Calculated properties

We ran DFT (r2SCAN) on 2H-tin disulfide (No. 164) (temperature: 600, doping: 20) and found that its conductivity mass with 10²⁰ electrons per cm³ at 600 K is 0.52 mₑ, its complexity factor with 10²⁰ electrons per cm³ at 600 K is 6.4, its peak power factor with electrons at 600 K for 10 fs along the best axis is 73.0 μW/(cm K²), its conductivity mass with 10²⁰ holes per cm³ at 600 K is 1.42 mₑ, its complexity factor with 10²⁰ holes per cm³ at 600 K is 5.5 and its peak power factor with holes at 600 K for 10 fs along the best axis is 79.6 μW/(cm K²).
We ran DFT (r2SCAN) on chalcopyrite CuBSe₂ (No. 122) (temperature: 600, doping: 20) and found that its conductivity mass with 10²⁰ electrons per cm³ at 600 K is 0.49 mₑ, its complexity factor with 10²⁰ electrons per cm³ at 600 K is 2.5, its peak power factor with electrons at 600 K for 10 fs along the best axis is 49.3 μW/(cm K²), its conductivity mass with 10²⁰ holes per cm³ at 600 K is 0.77 mₑ, its complexity factor with 10²⁰ holes per cm³ at 600 K is 2.1 and its peak power factor with holes at 600 K for 10 fs along the best axis is 40.1 μW/(cm K²).
We ran DFT (r2SCAN) on ZnNdPO (No. 166) (temperature: 600, doping: 20) and found that its conductivity mass with 10²⁰ electrons per cm³ at 600 K is 0.82 mₑ, its complexity factor with 10²⁰ electrons per cm³ at 600 K is 4.6, its peak power factor with electrons at 600 K for 10 fs along the best axis is 60.4 μW/(cm K²), its conductivity mass with 10²⁰ holes per cm³ at 600 K is 0.63 mₑ, its complexity factor with 10²⁰ holes per cm³ at 600 K is 2.4 and its peak power factor with holes at 600 K for 10 fs along the best axis is 31.2 μW/(cm K²).
When cadmium uranate (No. 166) (temperature: 600, doping: 20) is calculated with DFT (r2SCAN), the conductivity mass with 10²⁰ electrons per cm³ at 600 K is 8.70 mₑ, the complexity factor with 10²⁰ electrons per cm³ at 600 K is 1.0, the peak power factor with electrons at 600 K for 10 fs along the best axis is 32.5 μW/(cm K²), the conductivity mass with 10²⁰ holes per cm³ at 600 K is 1.99 mₑ, the complexity factor with 10²⁰ holes per cm³ at 600 K is 3.9 and the peak power factor with holes at 600 K for 10 fs along the best axis is 54.6 μW/(cm K²).
We ran DFT (r2SCAN) on Ti₂CO₂ (No. 166) (temperature: 600, doping: 20) and found that its conductivity mass with 10²⁰ electrons per cm³ at 600 K is 1.18 mₑ, its complexity factor with 10²⁰ electrons per cm³ at 600 K is 5.2, its peak power factor with electrons at 600 K for 10 fs along the best axis is 89.9 μW/(cm K²), its conductivity mass with 10²⁰ holes per cm³ at 600 K is 0.32 mₑ, its complexity factor with 10²⁰ holes per cm³ at 600 K is 4.5 and its peak power factor with holes at 600 K for 10 fs along the best axis is 43.0 μW/(cm K²).
We ran DFT (r2SCAN) on PbCsSb (No. 44) (temperature: 600, doping: 20) and found that its conductivity mass with 10²⁰ electrons per cm³ at 600 K is 0.76 mₑ, its complexity factor with 10²⁰ electrons per cm³ at 600 K is 6.1, its peak power factor with electrons at 600 K for 10 fs along the best axis is 104.3 μW/(cm K²), its conductivity mass with 10²⁰ holes per cm³ at 600 K is 0.44 mₑ, its complexity factor with 10²⁰ holes per cm³ at 600 K is 6.8 and its peak power factor with holes at 600 K for 10 fs along the best axis is 144.4 μW/(cm K²).